First-principles data

Task: estimate the HSE result for Na5AlSi2O8 (C2).
Answer: theoretical minimum direct band gap 5.30 eV

Task: estimate the HSE result for BLiO₃Zn (P6̄).
Answer: theoretical minimum direct band gap 5.26 eV

Task: estimate the r²SCAN result for LaTa3O6 (Immm).
Answer: volume per atom 12.7 A^3/atom

Task: estimate the GGA-PBE result for Rb2LuCl5 (C2).
Answer: volume per atom 32.8 A^3/atom